Simulation summary

* 1T-PdTe2, Br-for-Te substitution, doped at 1 in 18, biaxially strained by +0.8% in the (0001) plane: DFT-PBEsol electronic density of states near the Fermi level (within about 0.4 eV) 0.453 states/eV per atom
* CuPt-ordered Ga2AsSb: DFT-PBE E_f -0.23 eV/atom